Simulation summary

| formula | case | method | remark | quadrupole coupling C_Q of ¹⁷O [MHz] |
|---|---|---|---|---|
| low-density amorphous InGaZnO4 (5.24 g/cm³) | O atom (bonded to 1 In, 1 Ga and 1 Zn at 1.81 to 2.29 Å), quenched structure 7, no defects | HSE06 on r²SCAN geometries | such values missed their lab check; a learned potential made the glass | 5.27 |